When Sc3GeSe2 (space group Immm) (uniaxially strained by +1.5% along [100]) is calculated with HSE (remark: without LO-TO splitting), the highest-frequency Γ mode without LO–TO splitting is 260 cm-1. We ran GGA-PBEsol on InAl2CNO (space group R-3m) (remark: without LO-TO splitting) and found that its highest-frequency Γ mode without LO–TO splitting is 683 cm-1.